First-principles data

When tetragonal Ba2Zn7Cd intermetallic (space group P-4m2, no. 115) is calculated with vdW-DF3-opt2 (remark: doubtful: it includes the strain energy of another functional's geometry), the formation energy per atom is -0.22 eV atom⁻¹.